Formula  Space group  System  Theory  Remark  Initial-state chemical shift of the carbon 1s binding energy, referenced to the perfect lattice, for the atom with the higher value of 2 distinct kinds lying 3.4 Å from the centre of the defect [eV]  Si 2p E<sub>B</sub>(defective) − E<sub>B</sub>(pristine) in the initial-state picture for an atom 3.5 Å from the defect centre [eV]  Silicon 2p initial-state core-level shift (CLS) in binding energy with respect to the pristine crystal, for the one atom with the lower value among 2 inequivalent types 4.1 Å from the center of the defect [eV]  Mean Si 2p BE shift vs. defect-free bulk in the initial-state approximation (2 atoms 4.1 Å from the defect centre, higher-valued of 2 groups at this distance) [eV]  Si 2p E<sub>B</sub>(defective) − E<sub>B</sub>(pristine) in the initial-state picture for an atom 4.6 Å from the defect centre [eV]
4H-SiC  P63mc  P on Si's site next to Ti on Si's site, 4H polytype, charge +1, on the Si site with 4 C at 1.88 to 1.89 Å  r²SCAN  such values missed their lab check  0.54  0.33  0.29  0.46  0.39